Simulation summary

We ran r2SCAN meta-GGA on Zr6IrSe2 (zirconium iridium selenide) (P-62m, no. 189) and found that its intensity reflection coefficient at 450 nm is 58 %, its intensity reflection coefficient at 550 nm is 59 %, its intensity reflection coefficient at 633 nm is 60 % and its intensity reflection coefficient at 650 nm is 61 %. When the Zr-Al compound Zr5Al (P4/mmm, no. 123) is calculated with r2SCAN meta-GGA, the mean Bader effective charge Q_B of Zr is 0.21 e and the mean Bader effective charge Q_B of Al is -0.97 e.